Crystal, Space group, System, Method, Remark, Result
La2YGa intermetallic, "P4/mmm, No. 123", -, HSE, -, minimum optical phonon frequency ω_min at the Γ point (imaginary modes negative) -42.80 cm⁻¹
ordered LiTaSe0.5S1.5, "P3m1, No. 156", -0.75% uniaxial strain along [1-100], HSE, -, theoretical E_g (direct) 1.789 eV
ordered Cd0.5Hg0.5S0.875Se0.125, "P3m1, No. 156", -, GGA-PBEsol, without LO-TO splitting, maximum zone-center phonon frequency (no LO-TO splitting) 288 cm⁻¹
ZrTi2CuN, P4/mmm, -, r²SCAN, without LO-TO splitting, maximum zone-center phonon frequency (no LO-TO splitting) 674 cm⁻¹
Zr2TaB6, P6/mmm, -, r²SCAN, -, cell volume per atom 9.8 Å³/atom
L12-ordered AgCu3, -, -, DFT-LDA, -, longitudinal wave speed c_L in a polycrystal 4.930 km/s; S-wave velocity of the polycrystalline material 2.336 km/s; Debye temperature Θ_D from the average sound velocity 339.6 K
Al3PSb2, "P3m1, No. 156", at 4.5 GPa, r²SCAN, -, cell volume per atom 24.7 Å³/atom
TiHg intermetallic, "P4/nmm, No. 129", -, rMS-RPBEl, doubtful, density of states within about 0.2 eV of the Fermi energy 0.940 states/eV per atom; mean Fermi velocity ⟨v_F⟩ 2.997 10⁵ m/s
Ni2In-type MnCoGe, -, +2.4% biaxial strain in the (10-10) plane, r²SCAN, without LO-TO splitting, maximum zone-center phonon frequency (no LO-TO splitting) 279 cm⁻¹
CsLiI2, P4/nmm, -3% uniaxial strain along [001], r²SCAN, -, static dielectric constant κ 7.8
Ge3Se2Te, "C2/c, No. 15", -, PET-MAD-S 1.6 (machine-learned potential), -, cell volume per atom 24.0 Å³/atom
lanthanum nickel gallium arsenide La2Ni2GaAs, "P-6m2, No. 187", -, r²SCAN, -, theoretical density 7.072 g/cc; avg. NN distance r_NN 2.653 Å; length of lattice vector a 4.150 Å; cell parameter along the c axis 8.501 Å; mean Ga-site bond distance (CN = 3) 2.396 Å